formula & method & remark & electron barrier [eV] & hole barrier [eV] \\
\hline
hexagonal WC (10-10)/tetragonal Cu$_2$HgSiTe$_4$ (001) Schottky contact & r2SCAN+rVV10 with HSE06 band edges & this method failed a lab check: a barrier's change between two metals on one substrate & 0.516 & 0.177 \\